DFT results

According to r²SCAN+D3(BJ), C14H12Cl6Si2 (P-1) (+1% biaxial strain in the (001) plane) has a calculated smallest direct gap of 4.465 eV. According to HSE06, tetragonal Ni2Co2GeSi (P4mm) has a density of states within about 0.2 eV of the Fermi level of 0.316 states/eV per atom, a spin polarisation near the Fermi level of 26.46 % and a largest spin moment on one atom of 1.837 μB. According to vdW-DF3-opt1, hexagonal Pd3Mo (P6_3/mmc) has a density of states within about 0.2 eV of the Fermi level of 0.917 states/eV per atom. According to SevenNet-0 (machine-learned potential), tetragonal Ba2Cs2AsSb (P4mm) (remark: doubtful: it relaxed to a cell whose proportions differ from the given one's by over 8%) has a formation energy of -0.76 eV/atom. According to HSEsol, trigonal ordered InP0.5As0.5 (P3m1) has a calculated smallest direct gap of 0.731 eV. At the AM05 level, TiV2NbO8 (C222) (remark: doubtful: it includes the strain energy of another functional's geometry) shows a formation energy of -2.69 eV/atom. According to r2SCAN, triclinic AlY3La4O12 (P-1) ((100) plane strained biaxially by -1.2%) has a calculated smallest direct gap of 4.843 eV. At the LDA level, Pd2CoNiGe2 (P-4m2) (remark: doubtful: it includes the strain energy of another functional's geometry) shows a formation energy of -0.44 eV/atom. At the revTPSS level, V2MoO6 (P-31m) (on the lattice of Ta2MoO6) (remark: doubtful: the average over energy may be far from the value at the Fermi level itself, and can even change the other way) shows a density of states within about 0.2 eV of the Fermi level of 0.375 states/eV per atom. According to TM, cubic InAu2Mg (Fm-3m) has a density of states within about 0.2 eV of the Fermi level of 0.260 states/eV per atom and a mean Fermi velocity of 13.58 10⁵ m/s. According to LDA, tetragonal NiFe3Co4 (P-4m2) (at a pressure of 3 GPa) (remark: doubtful) has a volume of 9.8 Å³/atom. At the optB88-vdW level, trigonal Lu3C2 (P-3m1) (remark: doubtful: it includes the strain energy of another functional's geometry) shows a formation energy of -0.49 eV/atom.